Simulation summary

With rev-vdW-DF2, we obtain for an ordered monolayer of the amine C10H6F17N (R-NH2 → RNH2*, R = 1H,1H,2H,2H-perfluorodecyl) on pristine (111) facet of Pt (remark: this kind of calculation missed its lab check) a packing density with the lowest energy per molecule among 2.5, 3 and 3.75 of 2.50 molecules/nm².